- trivanadium tetrasulfide (space group C2/m), (110) surface plane, 9.2 Å film: r2SCAN (remark: not the ground state; doubtful) DOS near E$_{F}$ (about ±0.2 eV) 0.319 states/eV per atom, electron spin polarization in an energy window around E$_{F}$ 55.05 %, largest atomic spin magnetic moment 2.008 μ_B
- L12 Cu$_{3}$Pd: HSE06 DOS near E$_{F}$ (about ±0.2 eV) 0.269 states/eV per atom, mean magnitude of the group velocity on the Fermi surface 9.587 10⁵ m/s
- Sc2TiNbGe2 (space group P-4m2), (001) surface, 22.0 Å film: LDA DOS near E$_{F}$ (about ±0.2 eV) 0.769 states/eV per atom
- InNi$_{2}$Sc$_{2}$, (100)-oriented film, about 7 Å thick (on the ordered crystal's own axes), with Cu for the outermost Ni: r2SCAN DOS near E$_{F}$ (about ±0.2 eV) 0.708 states/eV per atom
- Ag$_{3}$MnS$_{4}$ (space group I-42m), (100) surface plane, 8.4 Å film: LDA DOS near E$_{F}$ (about ±0.2 eV) 0.318 states/eV per atom, electron spin polarization in an energy window around E$_{F}$ 93.13 %, largest atomic spin magnetic moment 2.867 μ_B
- In$_{2}$Ti$_{6}$N (space group P-3m1), (10-10) surface plane, 10.2 Å film: LDA DOS near E$_{F}$ (about ±0.2 eV) 1.490 states/eV per atom
- SnCu$_{3}$, (0001)-oriented film, about 8 Å thick, with In for the outermost Sn: r2SCAN DOS near E$_{F}$ (about ±0.2 eV) 0.421 states/eV per atom
- Ga$_{4}$Ti$_{2}$Ca (space group I4/mmm), (100) surface plane, 3.4 Å film: HSE06 (remark: doubtful) DOS near E$_{F}$ (about ±0.2 eV) 0.805 states/eV per atom
- Bi$_{2}$Mn$_{2}$Ba (space group I4/mmm), (101) surface plane, 8.6 Å film: PBEsol (remark: not the ground state) DOS near E$_{F}$ (about ±0.2 eV) 0.927 states/eV per atom, electron spin polarization in an energy window around E$_{F}$ -9.31 %, largest atomic spin magnetic moment 3.647 μ_B
- NiZnAl4 (space group I41/amd), (110) surface, 8.2 Å film: LDA DOS near E$_{F}$ (about ±0.2 eV) 0.439 states/eV per atom
- Sn$_{2}$Rh (space group I4/mcm): HISS DOS near E$_{F}$ (about ±0.2 eV) 0.306 states/eV per atom
- SnPdSe$_{3}$ (space group P2$_{1}$/m), two-dimensional (2D) nanosheet, 1 layer: HSE12s (remark: doubtful: the k-mesh, or the interpolation on it, may be too coarse) DOS near E$_{F}$ (about ±0.2 eV) 0.275 states/eV per atom
- Pt7Ag4 (space group C2/m), (001) surface, 13.4 Å film: r2SCAN+SOC DOS near E$_{F}$ (about ±0.2 eV) 0.803 states/eV per atom
- platinum, (111)-oriented film, about 9 Å thick, with Ni for the outermost Pt: HSE06 (remark: doubtful: the cells may be in different spin or electronic states, so their differences needn't come from the stated change) DOS near E$_{F}$ (about ±0.2 eV) 0.474 states/eV per atom, electron spin polarization in an energy window around E$_{F}$ -41.55 %, largest atomic spin magnetic moment 1.205 μ_B
- HfZr4C4N (space group I4/mmm): r2SCAN DOS near E$_{F}$ (about ±0.2 eV) 0.148 states/eV per atom
- Ag$_{5}$Pt (space group P4/mmm), (110) surface plane, 8.0 Å film: rMS-RPBEl DOS near E$_{F}$ (about ±0.2 eV) 0.366 states/eV per atom
- BiSn$_{2}$Au (space group R3m), (11-20) surface plane, 6.4 Å film: MVS (remark: doubtful) DOS near E$_{F}$ (about ±0.2 eV) 0.452 states/eV per atom
- cobalt chromate (space group Cmcm), (110) surface plane, 13.4 Å film: PBEsol DOS near E$_{F}$ (about ±0.2 eV) 0.591 states/eV per atom, electron spin polarization in an energy window around E$_{F}$ 7.81 %
- Bi$_{2}$Zr$_{6}$Mg (space group P-62m), (10-10) surface plane, 20.2 Å film: LDA DOS near E$_{F}$ (about ±0.2 eV) 0.912 states/eV per atom
- TaCuZn2 (space group P4/mmm), (110) surface, 7.9 Å film: HSE06 DOS near E$_{F}$ (about ±0.2 eV) 0.279 states/eV per atom
- In$_{2}$Sc$_{3}$Mg, (110)-oriented film, about 8 Å thick, with Al for the outermost In: HSEsol DOS near E$_{F}$ (about ±0.2 eV) 0.795 states/eV per atom
- CsFe2Se3 (space group Cmcm), (110) surface, 14.8 Å film: PBEsol DOS near E$_{F}$ (about ±0.2 eV) 0.548 states/eV per atom, electron spin polarization in an energy window around E$_{F}$ -9.51 %, largest atomic spin magnetic moment 1.043 μ_B
- BiInAg (space group F-43m), (110) surface plane, 4.8 Å film: r2SCAN+SOC (remark: doubtful) DOS near E$_{F}$ (about ±0.2 eV) 0.568 states/eV per atom
- SrRhSn (space group P4/nmm), (100) surface, 13.4 Å film: MS-PBEl DOS near E$_{F}$ (about ±0.2 eV) 0.614 states/eV per atom